DFT results

compound, symmetry, functional, adsorption energy of H less that of OOH by RPBE [eV]
Pd3PtSe4, P42/m, RPBE, -4.03